DFT results

| Formula | Space group | Theory | Room-temperature resistivity [micro-ohm cm] |
|---|---|---|---|
| Sc3CuIn3Si2 | P-62m, #189 | GGA-PBEsol | 36.6 |
| Zr5Zn | P4/mmm | GGA-PBEsol | 67.0 |